Computed values

Nd2Ru3Fe3Si4 (P2/m) by PBEsol -> magnetization M 0.78 μB/atom